Simulation summary

With DFT (PBEsol), we obtain for the band of the O-H stretch of hydrogen-bonded OH bonded to Si (the lower in wavenumber of 2 such; one mode per cell) at the reacting site before the step O-H* + O-Hf(OH)3* → (O)2Hf(OH)2* + H2O (earlier: HfCl4 binds at O-H and loses Cl as HCl, then H2O replaces the grafted group's Cl with OH, releasing HCl (three times)) on amorphous SiO2 with 4.1 OH per nm² (1.5 nm² cell) (remark: one small patch, and a learned potential made the glass) a bond length averaged over the stretching bonds of 1.019 angstrom.
With HISS, we obtain for a Ge dangling bond (backed by three O) with added OH near the interface of GeO2 on Ge(001) (in the amorphous GeO2, 3.6 Å away from interface 2) (remark: one site in one model; shallow levels aren't counted; a lower structure may be missing) a stable charge state throughout the Ge band gap of 0.00 e.